{"formula": "Mo2PtB2", "sg": "Immm, no. 71", "xc": "MACE-MPA-0 (machine-learned potential)", "E_f [eV/atom]": -0.37}
{"formula": "GaAl2PAs2", "sg": "I-4m2, no. 119", "xc": "PET-MAD-S 1.6 (machine-learned potential)", "remark": "without LO-TO splitting", "highest-frequency Γ mode without LO–TO splitting [cm^-1]": 413}
{"formula": "Ba2CaAu", "sg": "Amm2, no. 38", "xc": "r²SCAN+SOC", "density of states within about 0.2 eV of the Fermi energy [states/eV per atom]": 0.983, "Fermi velocity averaged over the Fermi surface [10⁵ m/s]": 2.577}
{"formula": "ordered AuBr0.5I0.5", "sg": "P-421m, no. 113", "xc": "r²SCAN+D3(BJ)", "theoretical electronic band gap [eV]": 1.85}
{"formula": "PtAlF6", "sg": "C2/m, no. 12", "xc": "vdW-DF3-opt2", "theoretical electronic band gap [eV]": 0.00}
{"formula": "Ta5Fe", "sg": "P4/mmm", "xc": "PBEsol", "elastic stiffness constant C13 [GPa]": 167.2, "elastic stiffness constant C33 [GPa]": 296.8, "elastic stiffness constant C44 [GPa]": 73.65, "largest single-site spin moment (m_max) [Bohr magnetons]": 0.816, "Poisson's ratio from the Hill-averaged bulk and shear moduli": 0.355, "polycrystalline P-wave velocity [km s⁻¹]": 4.363}
{"formula": "Ti5Ir", "sg": "Cmmm", "xc": "r²SCAN+rVV10", "density of states within about 0.2 eV of the Fermi energy [states/eV per atom]": 1.220}
{"formula": "ordered Sc0.5In0.25Al0.25N", "sg": "R-3m, no. 166", "xc": "PBEsol", "bulk modulus [GPa]": 213}
{"formula": "Zn2ScPd2", "sg": "C2/m, no. 12", "case": "cell parameters taken from Mg2ScPd2", "xc": "BEEF-vdW", "density of states within about 0.2 eV of the Fermi energy [states/eV per atom]": 0.535}
{"formula": "ordered Sc0.2Al0.8N", "sg": "I-4m2, no. 119", "case": "uniaxial strain ∥ [100]: -0.75%", "xc": "r²SCAN", "cell length c [angstrom]": 22.55, "volumetric mass density [g/cm³]": 3.327, "average nearest-neighbour interatomic distance [angstrom]": 1.917, "shortest Sc–neighbor distance in the first coordination shell [angstrom]": 2.066, "longest Sc bond length in the first coordination shell [angstrom]": 2.068, "strain averaged over the two transverse directions [%]": 0.184}
{"formula": "ordered Ga0.6Al0.4P0.4Sb0.6", "sg": "R3m, no. 160", "xc": "PBEsol", "E_f [eV/atom]": -0.23}
{"formula": "ordered Rb0.5K0.5AuSe0.5S0.5", "sg": "Amm2, no. 38", "xc": "HSE06", "theoretical smallest direct gap [eV]": 3.103}
{"formula": "AuCNS", "sg": "Pnnm, no. 58", "xc": "M11-L", "remark": "doubtful", "harmonic mean of the directional hole effective masses [m0]": 0.837}
{"formula": "Fe3GaSn2", "sg": "P6/mmm, no. 191", "xc": "PBEsol+SOC", "largest single-site spin moment (m_max) [Bohr magnetons]": 1.972, "largest absolute orbital contribution to an atom's magnetic moment [Bohr magnetons]": 0.069}
{"formula": "Zn6Te5S", "sg": "Cm", "case": "+2% biaxial strain in the (001) plane", "xc": "HSE06+D3(BJ)", "wavenumber of the lowest-lying optical phonon at the Brillouin zone centre (negative if imaginary) [cm^-1]": 41.30}
{"formula": "ordered Ag2ZnSiSe1.5S2.5", "sg": "P1, no. 1", "case": "uniaxial strain ∥ [100]: +3%", "xc": "r²SCAN", "longest Ag bond length in the first coordination shell [angstrom]": 2.761, "strain averaged over the two transverse directions [%]": -0.994}
{"formula": "ordered Cd0.75Hg0.25Te", "sg": "R3m, no. 160", "case": "+2.25% [1-100] uniaxial strain, lateral dimensions fixed", "xc": "r²SCAN-L", "theoretical electronic band gap [eV]": 0.36, "observed": "Cd0.75Hg0.25Te (alloy, F-43m): optical gap 1.15 eV (film, electrodeposited as x = 0.72, annealed at 300 C with Hg loss, optical absorption)"}
{"formula": "ordered LiHgP0.5Sb0.5", "sg": "R3m, no. 160", "case": "uniaxial strain ∥ [1-100]: -1.5%", "xc": "BLYP", "density of states within about 0.2 eV of the Fermi energy [states/eV per atom]": 0.100}
{"formula": "Y2C electride", "sg": "R-3m", "case": "+3% shear strain between [11-20] and [1-100]", "xc": "HSE06", "theoretical electronic band gap [eV]": 0.00, "observed": "unstrained Y2C (R-3m): band gap 0 eV (metallic, no gap)"}
{"formula": "YNbN2", "sg": "P63/mmc, no. 194", "case": "(0001) biaxial strain, ε = +4.5%", "xc": "PBEsol", "wavenumber of the lowest-lying optical phonon at the Brillouin zone centre (negative if imaginary) [cm^-1]": 108.0}
{"formula": "ScTaTi2P2", "sg": "I4mm, no. 107", "xc": "r²SCAN", "electrical resistivity at 300 K [μΩ-cm]": 27.9}
{"formula": "MgPdCuSi", "sg": "F-43m, no. 216", "xc": "MACE-MPA-0 (machine-learned potential)", "V/N [Å^3/atom]": 14.3}
{"formula": "ordered Sc2As0.5Sb0.5Bi", "sg": "P2/m, no. 10", "xc": "HSE06", "theoretical electronic band gap [eV]": 0.00}
{"formula": "Sr2AgMg", "sg": "P4/mmm, no. 123", "xc": "r²SCAN", "volumetric mass density [g/cm³]": 3.855, "average nearest-neighbour interatomic distance [angstrom]": 3.450, "a-axis lattice constant [angstrom]": 3.939, "cell length c [angstrom]": 8.536, "Mg-site bond length averaged over the 8 nearest neighbours [angstrom]": 3.637}
{"formula": "SrLa2PbO6", "sg": "R-3, no. 148", "xc": "r²SCAN", "harmonic mean of the directional hole effective masses [m0]": 1.140}
{"formula": "TaRh", "sg": "P4/mmm, no. 123", "xc": "HSE06", "theoretical electronic band gap [eV]": 0.00, "observed": "TaRh (phase not stated): band gap 0 eV (a metal, no gap)"}
{"formula": "MgPtSi", "sg": "F-43m, no. 216", "xc": "PBEsol+SOC", "elastic stiffness constant C44 [GPa]": 30.62, "Poisson's ratio from the Hill-averaged bulk and shear moduli": 0.381, "polycrystalline P-wave velocity [km s⁻¹]": 4.537, "transverse acoustic velocity v_T in polycrystalline form [km s⁻¹]": 1.991, "Debye temperature Θ_D from the average sound velocity [K]": 259.3}
{"formula": "Cd2Al2S2Se3", "sg": "P-3m1, no. 164", "xc": "rVV10", "harmonic mean of the directional hole effective masses [m0]": 0.378, "arithmetic mean of the Voigt and Reuss shear moduli [GPa]": 19.30, "Young's modulus (Voigt–Reuss–Hill average) [GPa]": 50.14, "elastic stiffness constant C11 [GPa]": 86.99, "elastic stiffness constant C12 [GPa]": 35.87}
{"formula": "VS2", "sg": "R-3m, no. 166", "case": "(0001) biaxial strain, ε = +0.8%", "xc": "r²SCAN+rVV10", "density of states within about 0.2 eV of the Fermi energy [states/eV per atom]": 0.325, "Fermi velocity averaged over the Fermi surface [10⁵ m/s]": 2.881, "electron spin polarization in an energy window around E_F [%]": 10.82, "largest single-site spin moment (m_max) [Bohr magnetons]": 0.994}
{"formula": "Ca2RuPt3", "sg": "R-3m", "xc": "PET-OMat-S (machine-learned potential)", "V/N [Å^3/atom]": 18.7}
{"formula": "Ru2Pt", "sg": "R32, no. 155", "xc": "r²SCAN", "electrical resistivity at 300 K [μΩ-cm]": 23.9}
{"formula": "Ca6MgCd3In2", "sg": "I4mm", "xc": "r²SCAN+D3(BJ)", "density of states within about 0.4 eV of the Fermi energy [states/eV per atom]": 0.552}